[DFT (PBEsol)] monoclinic MgCdZn4O6 (P2/m), under biaxial strain of -0.8% in the (001) plane: V/N = 10.2 Å3/atom
[PET-OMAD-S (machine-learned potential)] BaPdZnAs2 (C2/m), +0.8% biaxial strain in the (001) plane: V/N = 21.8 Å3/atom
[DFT (PBE)] MnFeNi6 (P4/mmm), +1.2% uniaxial strain along [001]: V/N = 11.3 Å3/atom
[rigid-ion Morse (force field)] orthorhombic Ba3Ti2SnO9 (Amm2), +0.8% strain applied along the [001] axis (remark: doubtful): V/N = 13.3 Å3/atom